Simulation summary

PBEsol on HSE06 geometries run on diamond cubic Si in Fd-3m, B on Si's site next to interstitial Fe, charge +1, spin 2, about Cs symmetry, nucleus: Si with 1 B at 2.17 Å, 3 Si at 2.37 to 2.47 Å and 1 Fe at 2.54 Å, 2.54 Å from the atom with the most spin, mean of 2 alike finished: Voronoi spin population of the atom = 0.042 electrons
r2SCAN ΔSCF run on monoclinic hafnium dioxide in No. 14, complex of a hafnium-site vacancy and a fluorine dopant on an oxygen site, charge -3, on the O site with 3 Hf at 2.04 to 2.14 Å, atom: F with 2 Hf at 2.06 to 2.16 Å and 2 O at 2.49 to 2.67 Å, part of the defect (remark: such values missed their lab check, which had only other elements) finished: F 1s core-level shift with respect to F_O in the +1 charge state = -1.99 eV, initial-state contribution to the F 1s core-level shift relative to substitutional F on the O site in charge state +1 = -1.95 eV, F 1s XPS shift due to final-state effects (referenced to fluorine substituting for oxygen in the +1 charge state) = -0.04 eV